{"formula": "KBiGeS4", "sg": "P21/c", "xc": "r2SCAN + SOC", "valence-band spin splitting [meV]": 0.00, "spin-splitting parameter α of the valence band [eV Å]": 0.00, "conduction-band spin splitting [meV]": 0.00, "spin-splitting coefficient α for conduction electrons [eV Å]": 0.00}
{"formula": "Sr3MgSi2O8 (tristrontium magnesium disilicate)", "sg": "C2/c", "xc": "r2SCAN", "electron effective mass [m_0]": 0.45}
{"formula": "cerium thorium plutonium phosphide Ce2Th3PuP6", "sg": "C2/m", "xc": "HSE06", "calculated VBM–CBM gap [eV]": 0.00}
{"formula": "FrCmS2", "sg": "R-3m", "xc": "r2SCAN+rVV10", "electron effective mass [m_0]": 0.51}
{"formula": "rubidium zinc neptunium telluride RbZnNpTe3", "sg": "Cmcm", "xc": "HSE06", "calculated smallest valence-to-conduction band separation at the same k-point [eV]": 1.52}
{"formula": "Sc2MgRh5Si2", "sg": "P4/mbm", "xc": "r2SCAN", "bulk resistivity times mean free path along the axis where the product is largest [×10⁻¹⁶ Ω m²]": 86.7}
{"formula": "cesium yttrium cadmium sulfide CsYCdS3", "sg": "Cmcm", "xc": "HSE06", "calculated smallest valence-to-conduction band separation at the same k-point [eV]": 3.84, "calculated band gap with SOC [eV]": 3.73}
{"formula": "potassium vanadium chloride K2VCl4", "sg": "I4/mmm", "xc": "r2SCAN+U+rVV10", "me* (DOS) [m_0]": 2.8, "effective DOS Nc (T = 300 K) [per cm³]": 1.2e+20, "energy of the next same-spin conduction band above the lowest conduction band [eV]": 0.22, "effective mass (holes) [m_0]": 7.8, "effective hole mass for density of states calculations [m_0]": 9.2, "effective density of states at the valence band edge at 300 K [per cm³]": 7e+20}
{"formula": "Cu2GaAlO2(AsO4)2", "sg": "P21", "xc": "r2SCAN+U", "average QTAIM charge of Cu [e]": 1.30, "average QTAIM charge of Ga [e]": 2.00, "average QTAIM charge of Al [e]": 2.58, "average QTAIM charge of As [e]": 2.88, "average QTAIM charge of O [e]": -1.29}
{"formula": "Ca4MgSi2N6", "sg": "Fddd", "xc": "r2SCAN shifted to the HSE06 gap", "long-wavelength limit of the optical refractive index n∞": 2.13, "electronic contribution to the dielectric constant": 4.52, "refractive index at 589 nm": 2.20, "long-wavelength refractive-index anisotropy": 0.018, "birefringence at a wavelength of 589 nm": 0.029, "Abbe number Vd": 22}
{"formula": "barium samarium copper sulfide BaSmCuS3", "sg": "Cmcm", "xc": "r2SCAN", "me* (DOS) [m_0]": 0.66, "effective DOS Nc (T = 300 K) [per cm³]": 1.3e+19, "splitting between the lowest and second-lowest conduction bands [eV]": 0.50, "effective mass (holes) [m_0]": 1.1, "effective hole mass for density of states calculations [m_0]": 1.2, "effective density of states at the valence band edge at 300 K [per cm³]": 3.2e+19}
{"formula": "SrLaPt2Ge4", "sg": "Amm2", "xc": "r2SCAN", "partial DOS of Sr 4d states at EF per eV and Sr atom": 0.29, "partial DOS of La 5d states at EF per eV and La atom": 0.48, "partial DOS of La 4f states at EF per eV and La atom": 0.089, "partial DOS of Pt 5d states at EF per eV and Pt atom": 0.25, "partial DOS of Ge 4s states at EF per eV and Ge atom": 0.065, "partial DOS of Ge 4p states at EF per eV and Ge atom": 0.30}
{"formula": "Sr-In-Ga compound SrIn2Ga2", "sg": "I4/mmm", "xc": "r2SCAN", "interband ε2 at 3 eV": 17, "interband ε2 at 5 eV": 4.0}
{"formula": "barium silver aluminum fluoride BaAgAlF6", "sg": "P312", "xc": "r2SCAN", "dE_g/dP [meV/GPa]": 8.2, "calculated band-gap deformation potential dE_g/d ln V [eV]": -0.44, "calculated change in the smallest direct energy gap per unit volumetric strain [eV]": -0.59, "bulk modulus of elasticity [GPa]": 53.7}
{"formula": "Sc-Au-Zn-Ga compound Sc4Au2ZnGa", "sg": "R-3m", "xc": "r2SCAN", "average QTAIM charge of Sc [e]": 1.57, "average QTAIM charge of Au [e]": -2.01, "average QTAIM charge of Zn [e]": -0.91, "average QTAIM charge of Ga [e]": -1.34}
{"formula": "BSF", "sg": "Amm2", "xc": "r2SCAN+rVV10", "stiffness coefficient c44 [GPa]": 2.6, "stiffness coefficient c55 [GPa]": 8.2, "stiffness coefficient c66 [GPa]": 2.8}
{"formula": "Cu2HgSnSe3S", "sg": "Cm", "xc": "r2SCAN", "Pugh's ratio B/G": 2.81, "longitudinal wave velocity [km s⁻¹]": 3.84, "transverse sound velocity [km s⁻¹]": 1.89, "mean acoustic wave velocity [km s⁻¹]": 2.12, "Debye temperature (ΘD) [K]": 219, "minimal lattice thermal conductivity (k_min) [W m-1 K-1]": 0.51}
{"formula": "FeNb4C2S4", "sg": "P2/m", "xc": "r2SCAN", "highest spin moment in any atom-centred sphere [Bohr magnetons]": 3.17}
{"formula": "Ba2Pt4SnSb3", "sg": "P-4m2", "xc": "r2SCAN", "electric field gradient (EFG) Vzz at barium nuclei [×10²¹ V/m²]": -1.79, "EFG asymmetry parameter η at the Ba site": 0.67, "magnitude of e²qQ/h at the Ba site [MHz]": 10.2, "Ba NQR frequency ν_NQR (highest line) [MHz]": 5.47, "electric field gradient (EFG) Vzz at tin nuclei [×10²¹ V/m²]": -15.3, "EFG asymmetry parameter η at the Sn site": 0.00}
{"formula": "protactinium vanadium iodide PaVI6", "sg": "P-31m", "xc": "r2SCAN+U+rVV10", "magnetization [T]": 0.14}
{"formula": "potassium lanthanum indium sulfide K3La2InS6", "sg": "C2/m", "xc": "r2SCAN+rVV10", "volume per atom [Å³ per atom]": 27.1}
{"formula": "CuMgSi4O10", "sg": "P4/ncc", "xc": "r2SCAN", "hull distance [meV per atom]": 61, "cohesive energy per atom [eV atom⁻¹]": 5.99, "calculated density [g cm⁻³]": 3.18}
{"formula": "platinum gallium antimonide PtGaSb", "sg": "F-43m", "xc": "r2SCAN", "wavelength of the dip in R(λ) [nm]": 670, "reflectivity at the dip wavelength [%]": 42}
{"formula": "Mg4GeS6", "sg": "Cc", "xc": "r2SCAN + SOC", "valence-band spin splitting [meV]": 0.00, "conduction-band spin splitting [meV]": 0.00}
{"formula": "pyrite-type GeN2", "xc": "r2SCAN", "E(VB) − E(VB−1) [eV]": 0.00}
{"formula": "C6H6NBr", "sg": "P21/m", "xc": "r2SCAN+rVV10", "E_form [eV atom⁻¹]": -0.02}
{"formula": "rubidium potassium magnesium bromide Rb3K3MgBr8", "sg": "R-3m", "xc": "r2SCAN+rVV10", "hull distance [meV per atom]": 33, "cohesive energy per atom [eV atom⁻¹]": 3.17, "calculated density [g cm⁻³]": 3.01}
{"formula": "Ca-Ni-Zn compound CaNiZn", "sg": "Pnma", "xc": "r2SCAN", "Ni 3d electron count per atom (filled states)": 9.2, "occupied Ni 3d band center relative to the Fermi level [eV]": -1.45, "Zn 3d electron count per atom (filled states)": 10, "occupied Zn 3d band center relative to the Fermi level [eV]": -7.27}
{"formula": "CaZr(BO3)2 (calcium zirconium borate)", "sg": "R-3", "xc": "HSE06", "calculated VBM–CBM gap [eV]": 6.29}
{"formula": "lithium neptunium bromide LiNpBr6", "sg": "R-3", "xc": "r2SCAN+rVV10", "electron effective mass [m_0]": 9.20}
{"formula": "Np(PO4)Cl", "sg": "C2/m", "xc": "r2SCAN", "magnetization M [μB per atom]": 0.00}
{"formula": "Zr-Pd-Ag compound Zr4PdAg", "sg": "P4/mmm", "xc": "r2SCAN", "interband ε2 at 3 eV": 13, "interband ε2 at 5 eV": 8.6}